First-principles data

Task: estimate the HSE03 result for the (001) surface of Sc8Ta [I4/mmm] (4.5 Å film) (remark: doubtful: it includes the strain energy of another functional's geometry).
Answer: γ_surf 1.15 J/m2

Task: estimate the r2SCAN+D3(BJ) result for a (110) slab of ZrAuGa intermetallic [Pnma, #62] (6.9 Å thick film).
Answer: γ_surf 2.09 J/m2

Q: What does SevenNet-l3i5 (machine-learned potential) give for the (11-20) surface of SrCa3Cu4 [P3m1] (10.4 Å film)?
A: The γ_surf is 0.45 J/m2.

Task: estimate the GGA-PBEsol result for the (100) surface of Sc3SeS2 [Immm] (3.7 Å film).
Answer: γ_surf 1.04 J/m2

Q: What does r²SCAN give for the (100) surface of Ag2Al2SSe3 [C2] (5.4 Å film)?
A: The γ_surf is 0.82 J/m2.

Q: What does r²SCAN give for a (10-10) slab of Pd₇Cu₄Ga intermetallic [P-3m1, #164] (3.7 Å thick film)?
A: The γ_surf is 1.71 J/m2.

Task: estimate the GGA-PBEsol result for a (100) slab of FeCo₃ intermetallic [I4/mmm, #139] (3.5 Å thick film).
Answer: γ_surf 2.88 J/m2

Task: estimate the BEEF-vdW result for a (100) slab of Hf₂CuGa₂ intermetallic [P4/mbm, #127] (12.7 Å thick film) (remark: doubtful: it includes the strain energy of another functional's geometry).
Answer: γ_surf 1.82 J/m2

Q: What does GGA-PBEsol give for the (010) surface of CsRbHOCl [Cm] (12.9 Å film)?
A: The γ_surf is 0.32 J/m2.

Q: What does MACE-MPA-0 (machine-learned potential) give for the (010) surface of Ni2AlP [P21/c] (8.2 Å film)?
A: The γ_surf is 1.47 J/m2.

Q: What does MS0 give for a (001) slab of TaAsTe [Immm, #71] (19.3 Å thick film) (remark: doubtful: it includes the strain energy of another functional's geometry)?
A: The γ_surf is 1.23 J/m2.

Q: What does GGA-PBEsol give for the (010) surface of Sc7Co2S2 [Imm2] (20.3 Å film)?
A: The γ_surf is 1.98 J/m2.